Simulation summary

W3Ru (Fm-3m), on the lattice of Nb3Ru; WC; density of states within about 0.2 eV of the Fermi level: 1.223 states/eV per atom; mean Fermi velocity: 3.541 10⁵ m/s
CaPd2Sn (R-3m, rhombohedral), ε = +4.5% along [1-100], all other strain components zero; HSE06; density of states within about 0.2 eV of the Fermi level: 0.435 states/eV per atom; mean Fermi velocity: 8.061 10⁵ m/s; energy relative to the unstrained cell: 18.45 meV/atom; uniaxial stress, positive in tension: 5.856 GPa
CaCu2Sn2 (C2/m, monoclinic), ε = -1.5% along [001], all other strain components zero; PBEsol; density of states within about 0.2 eV of the Fermi level: 0.370 states/eV per atom; energy relative to the unstrained cell: 2.034 meV/atom; uniaxial stress, positive in tension: -2.081 GPa
D03-ordered Fe3Al, (111)-plane biaxial strain: +2.4%; HSE06; density of states within about 0.2 eV of the Fermi level: 0.374 states/eV per atom; spin polarisation near the Fermi level: -34.83 %; largest spin moment on one atom: 3.003 μB; energy relative to the unstrained cell: -3.490 meV/atom; mean in-plane stress, positive in tension: 3.073 GPa [experiment: unstrained Fe3Al (Fm-3m): ordered moment 2.14 μB (for Fe, Fe I site)]
Pd2MgCu3 (P4/mmm, tetragonal), at the lattice parameters of Pd2AgCu3; r²SCAN; density of states within about 0.2 eV of the Fermi level: 0.322 states/eV per atom
SnPbSi (Imm2, orthorhombic), at the lattice parameters of SnGeSi; AM05; density of states within about 0.2 eV of the Fermi level: 0.176 states/eV per atom
Li2AgZn (P4/mmm, tetragonal), at p = 6 GPa; HSE06; density of states within about 0.2 eV of the Fermi level: 0.268 states/eV per atom
TiCrRu5Ir (Amm2, orthorhombic), at p = 4 GPa; TM; density of states within about 0.2 eV of the Fermi level: 1.026 states/eV per atom
Ti6In2N (P-3m1, trigonal), at the lattice parameters of Ti6Al2N; LDA; density of states within about 0.2 eV of the Fermi level: 1.174 states/eV per atom
Sc2CrMn2Fe (C2/m, monoclinic); vdW-DF-cx (remark: doubtful); density of states within about 0.2 eV of the Fermi level: 0.995 states/eV per atom; spin polarisation near the Fermi level: -38.59 %; largest spin moment on one atom: 2.401 μB
Sc2RuNi (P4/mmm, tetragonal); PBEsol+SOC; density of states within about 0.2 eV of the Fermi level: 0.413 states/eV per atom
AuPd (P-6m2, hexagonal), at the lattice parameters of PtPd; revTPSS; density of states within about 0.2 eV of the Fermi level: 0.557 states/eV per atom; mean Fermi velocity: 5.965 10⁵ m/s
Heusler TiCo2Si; r²SCAN+SOC; density of states within about 0.2 eV of the Fermi level: 0.216 states/eV per atom; largest spin moment on one atom: 1.151 μB; largest orbital moment on one atom, in size: 0.024 μB
Ba3SrN4Br2 (P1); rev-vdW-DF2; density of states within about 0.2 eV of the Fermi level: 0.492 states/eV per atom
PbAgBi (P6_3mc, hexagonal), at the lattice parameters of CdAgBi; WC; density of states within about 0.2 eV of the Fermi level: 0.356 states/eV per atom
PdNi5 (Cmmm, orthorhombic); HSEsol (remark: doubtful: the cell isn't fully relaxed); density of states within about 0.2 eV of the Fermi level: 0.307 states/eV per atom; spin polarisation near the Fermi level: -23.78 %; largest spin moment on one atom: 1.012 μB
Ta3V2N5 (P-6m2, hexagonal); r²SCAN; density of states within about 0.2 eV of the Fermi level: 0.081 states/eV per atom
TiGaB (P-6m2, hexagonal), (0001)-plane biaxial strain: +1%; PBEsol; density of states within about 0.2 eV of the Fermi level: 0.169 states/eV per atom; mean Fermi velocity: 3.274 10⁵ m/s; energy relative to the unstrained cell: 3.219 meV/atom; mean in-plane stress, positive in tension: 4.201 GPa
Ni3InSnSe2 (R-3m); SG4; density of states within about 0.2 eV of the Fermi level: 0.521 states/eV per atom
AuZn3 (P6_3/mmc, hexagonal), at the lattice parameters of PdZn3; PBEsol; density of states within about 0.2 eV of the Fermi level: 0.226 states/eV per atom
Mo2Ag2Cu (I4mm, tetragonal), at p = 8 GPa; r²SCAN; density of states within about 0.2 eV of the Fermi level: 0.619 states/eV per atom
Y2ZnAl (P4/mmm); LDA; density of states within about 0.2 eV of the Fermi level: 0.609 states/eV per atom; mean Fermi velocity: 3.247 10⁵ m/s
AlPdGa (P-6m2); LDA; density of states within about 0.2 eV of the Fermi level: 0.361 states/eV per atom; mean Fermi velocity: 6.896 10⁵ m/s
Ti2TaAl3 (P2/m, monoclinic); r²SCAN; density of states within about 0.2 eV of the Fermi level: 0.609 states/eV per atom; Drude plasma energy (mean over directions): 4.797 eV; resistivity times mean free path, ρλ (mean over directions): 10.58 10⁻¹⁶ Ω m²
SrPdAlSi2 (I-4m2, tetragonal); LDA; density of states within about 0.2 eV of the Fermi level: 0.232 states/eV per atom
Sc4Au3 (R-3m, rhombohedral); r²SCAN+SOC; density of states within about 0.2 eV of the Fermi level: 0.928 states/eV per atom
Hf2Ga (I4/mcm); r²SCAN; density of states within about 0.2 eV of the Fermi level: 0.861 states/eV per atom; Drude plasma energy (mean over directions): 4.185 eV; Drude plasma energy (in the basal plane): 3.432 eV; Drude plasma energy (along c): 5.384 eV; resistivity times mean free path, ρλ (mean over directions): 11.87 10⁻¹⁶ Ω m²; resistivity times mean free path, ρλ (in the basal plane): 15.25 10⁻¹⁶ Ω m²
Y2RuNi3 (R-3m, rhombohedral); HISS+SOC; density of states within about 0.2 eV of the Fermi level: 0.634 states/eV per atom
Mo2Ru3Al (P4/mmm, tetragonal); HSE12s+SOC; density of states within about 0.2 eV of the Fermi level: 0.708 states/eV per atom
Ti4Al3 (I4/mmm, tetragonal), at the lattice parameters of V4Al3; HSE06; density of states within about 0.2 eV of the Fermi level: 0.667 states/eV per atom
AgSO4 (I-4, tetragonal); r²SCAN+D4; density of states within about 0.2 eV of the Fermi level: 0.606 states/eV per atom
NbVMo4 (Cmmm, orthorhombic); HISS; density of states within about 0.2 eV of the Fermi level: 0.345 states/eV per atom